Formula, Case, Theory, Remark, Energy of substitutional Pd relative to the lowest-energy Pd configuration there [eV]
Pd atom migration along the coincidence-matched Ir(111)/TiN(111) heterointerface with Ti-terminated TiN, "commensurate 16:13 interface supercell, rotated 13.9°, TiN strained 0.8%/0.8%", r²SCAN, this method missed its lab check; an idealized interface, 0.00